First-principles data

crystal, space group, case, theory, volume per atom [Å³ per atom]
Tl8Al, I4/mmm, -, PET-OMat-S (machine-learned potential), 30.0
trigonal Nb₄Ta₃Mo₂, "P3̄m1, no. 164", under an applied pressure of 4 GPa, DFT-PBEsol, 16.7
orthorhombic Pd₃S, "Cmcm, no. 63", "ε_[100] = +1.5%, uniaxial", DFT-HSE06, 15.6
hexagonal MgV₂B₆, "P6/mmm, no. 191", -, TPSS, 8.2